Formula & Space group & Case & Method & Remark & Result \\
\hline
Be5Pt & F-43m & -3.6% biaxial strain in the (001) plane & PET-OMat-S (machine-learned potential) & - & energy difference ΔE with respect to the unstrained lattice 33.94 meV atom⁻¹; ⟨σ_∥⟩ (tension positive) -18.23 GPa \\
K4ZnBiSb & R3m & - & DFT (r2SCAN) & - & max. Γ phonon freq. (computed cell) 271.4 1/cm; enthalpy of mixing ΔH_mix from the R-3m end members K4ZnSb2 and K4ZnBi2 0.778 meV atom⁻¹ \\
Hf2NbSe2Te4 & P3m1 & +0.5% uniaxial strain along [11-20] & r²SCAN+D3(BJ) & - & mean lateral strain ε_lat -0.110 % \\
trigonal Hg6SeTe5 & P3m1 & - & PET-OMat-S (machine-learned potential) & - & ΔH_f -0.16 eV atom⁻¹ \\
tetragonal intermetallic Ta2Mo3IrAl2 & P4mm & - & MACE-MPA-0 (machine-learned potential) & - & ΔH_f -0.25 eV atom⁻¹ \\
monoclinic Sn2ZrSe5Te & Cm & - & r²SCAN+D3(BJ) & - & mean separation ⟨d⟩ between tin and its 6 closest neighbors 2.771 Å \\
In3AlN3Sb & P3m1 & - & PET-OMat-S (machine-learned potential) & without LO-TO splitting & highest-frequency Γ mode without LO–TO splitting 678 1/cm \\
monoclinic PtSnS2Se & C2/m & - & AM05 & - & calculated E_g 0.78 eV \\
tetragonal KLi2BN2 & I4/mmm & - & DFT (r2SCAN) & - & calculated E_g 3.88 eV \\
α-GeTe & R3m & -1% uniaxial strain along [1-100] & DFT (LDA) & - & min. optical phonon freq. at Γ (imag. as negative) 84.20 1/cm \\
tetragonal strontium iron cobalt phosphide (SrFeCoP2) & I-4m2 & - & hybrid DFT (HSE06) & - & K_0 104 GPa \\
rhombohedral Cd8S6SeTe & R3m & - & Stillinger-Weber (force field) & - & stiffness matrix element C44 33.04 GPa; ν (Hill average) 0.246; polycrystalline P-wave velocity 4.541 km/s; transverse sound velocity v_t of the polycrystalline aggregate 2.636 km/s; Θ_D (elastic) 293.2 K \\
SrNi2Al3 & P6/mmm & - & SevenNet-l3i5 (machine-learned potential) & - & atomic volume 17.4 A^3/atom \\
orthorhombic titanium niobium tungsten phosphide (TiNb2WP4) & Pmm2 & - & optB86b-vdW & - & N(E) within ~0.2 eV of E_F 0.316 states/eV per atom \\
trigonal iron gallium sulfide (Fe2Ga2S5) & P-3m1 & - & rVV10 & not the ground state; doubtful & N(E) within ~0.2 eV of E_F 0.840 states/eV per atom \\
orthorhombic LaTiNO2 & I2_12_12_1 & - & hybrid DFT (HSE06) & - & ΔH_f -2.85 eV atom⁻¹ \\